α-cristobalite SiO2(101) with 4.9 NH2 per nm², etch step (*O)2SiF2 + HF(g) + NH3(g) → (*O)SiF3 + *OH + NH3(g) (HF breaking the Si-O back bond, with NH3 as the proton's relay; once the site has reacted with 1 HF), 1.63 nm² slab model; r2SCAN+rVV10 (remark: the saddle covers only part of the step; the surface is metastable, as it has a lower form); transition-state shift in the cell's outward dipole moment, referenced to the surface before the step -0.02 e Å
otherwise H-terminated Si(110), reaction Ge2H5* + H* → GeH2* + GeH4(g) (elimination from an adsorbed fragment; the group's GeH3 leaves with the other site's H, and its Ge atom bonds to that site) at two bonded surface atoms (Si-Ge2H5 and Si-H), lateral cell size 1.25 nm²; r2SCAN+rVV10 (remark: the saddle covers only part of the step); Δμ_z per cell at the TS relative to the surface before reaction (z along the outward normal) -0.05 e Å; net charge on the reacting Si atom from Hirshfeld population analysis of the transition state 0.11 e; net charge on the reacting H atom from Hirshfeld population analysis of the transition state -0.06 e